Calculated properties

Compound	Symmetry	Case	Theory	Remark	Result	lab value
cubic CInLa₃	Pm3̄m	V_In⁰ defect, 40-atom cell, μi = μi(pure element)	revPBE	doubtful: it includes the strain energy of another functional's geometry	E_form 2.91 eV	-
γ-InSe	R3m	-	PBE+D3(BJ)	-	cell parameter a 4.021 angstrom; lattice parameter c 24.97 angstrom	a = 4 Å (rhombohedral, X-ray diffraction)
monoclinic AlGe₃Si₄Ti₄	C2	-	r2SCAN	-	average volume per atom 15.0 Å3/atom	-
orthorhombic Ge₂O₈TiZr	C222	-	HSE06	-	calculated band-gap energy 4.55 eV	-